When a B2 NdZn(110) slab is calculated with r²SCAN, the work function Φ is 3.17 eV.
When an Ag2CoO5(010) slab (C2/c) is calculated with r²SCAN, the surface energy σ is 0.46 J/m2.
When Cu2InBSe4 (I-4) (pair: B In) is calculated with a learned potential, in random cells that it relaxed and DFT didn't, the ordering energy from a machine-learning potential, with cells relaxed by the potential rather than by DFT is 25 meV per atom.
When Sr7Mg16GaO24 (Fmm2) is calculated with r²SCAN, the shear modulus μ is 66 GPa and the Young's modulus E is 167 GPa.
We ran RPBE on a FeZn(101) slab (P4/mmm) and found that its Ead of O using RPBE is -0.326 eV.
We ran HSE06 with spin-orbit coupling on InTaSe2 (P-6m2) and found that its HSE06 band gap reduction due to spin-orbit coupling is 0.00 eV.
When a hexagonal InGaO3(10-10) slab is calculated with r2SCAN+rVV10, the surface energy σ is 1.37 J/m2.
We ran r²SCAN on Fe2Zn3 (I4/mmm) and found that its net spin moment is 1.03 μB/atom.
When a ScIrCu(001) slab (Imma) is calculated with r²SCAN, the work function Φ is 3.89 eV.
When the (210) surface of Hf3Ge2 (P4/mbm) is calculated with r²SCAN, the surface energy σ is 2.12 J/m2.
We ran a search for surface states (r2SCAN) on Mg2ZnO3 (P-3m1) and found that its calculated energy depth to which empty surface states extend into the bandgap is 0.47 eV, its calculated extent of occupied surface states into the band gap is 0.08 eV and its calculated total extent of surface states into the band gap is 0.54 eV.
When the (11-20) surface of Fe7Co2 (P-3m1) (slab: large) is calculated with learned potential, on a structure that it relaxed and DFT didn't, the COOH adsorption energy from a machine learning potential (structure relaxed with that potential, not DFT) is -1.16 eV, the HCOO adsorption energy from a machine learning potential (structure relaxed with that potential, not DFT) is -1.63 eV and the MLIP adsorption energy difference (COOH minus HCOO) on an MLIP-relaxed structure without DFT relaxation is 0.472 eV.